Q: What does HSE06 (partly with r2SCAN force constants) + T-matrix give for tin incorporated on the carbon sublattice (Sn_{C}) in 4H-silicon carbide (P63mc) (4H polytype, C(h) site, q = 0) (remark: not checked against measurements; from a small supercell, whose images affect the defect strongly)?
A: The phonon-scattering resonance frequency f_res is 4.0 THz.